additional potassium atom in an amorphous SiBCN matrix containing 8% hydrogen, +1 charge state, average over supercells by DFT-r2SCAN (remark: the glass is a bond-switching model; the guest binds to a flaw of the glass in some cells) => Bader charge of K at the start of migration 0.89 e, total magnetisation at the starting point of the migration path 0 μB, NN distance of K (initial state, IS, of the migration path) 2.86 Å, glass strain energy at the initial minimum of the migration path -0.97 eV
lone K atom on a substrate-free h-BN monolayer having a divacancy, in its adsorbed configuration by r²SCAN+rVV10 => Bader effective charge of K, positive for electron loss 0.87 e, μ_K (Hirshfeld) 0.00 μB, net spin moment 1 μB, shortest K–N interatomic distance 2.61 Å
K interstitial in a-WN, initially placed in the largest voids and relaxed, averaged over sites by DFT-r2SCAN (remark: a learned potential made the glass) => QTAIM charge of K at the equilibrium position 0.72 e, V_B(K), relaxed site 14.3 Å3, magnetic moment of K at rest (not at a saddle point) 0.0 μB, distance from K to its nearest neighbor at rest 2.48 Å
one K atom on suspended single-layer 1T-TiS₂ with a closest-spaced pair of V_S, one per face, in its adsorbed configuration by r²SCAN+rVV10 => Bader effective charge of K, positive for electron loss 0.90 e, shortest K–S interatomic distance 3.30 Å, shortest K–Ti interatomic distance 3.76 Å
extra potassium atom in fluorosilicate glass (SiOF) with F content of 7%, +1 charge state, average over supercells by DFT-r2SCAN (remark: the glass is a bond-switching model) => Bader charge of potassium (K) at the saddle point of the diffusion hop 0.90 e, total magnetic moment at the transition state of migration 0 μB, K nearest-neighbor distance at the top of the migration barrier 2.51 Å, strain energy of the glass at the transition state of migration 0.63 eV